Calculated properties

According to r²SCAN+rVV10, LiZrPtTl [F-43m] has a volume per atom of 17.4 Å^3/atom.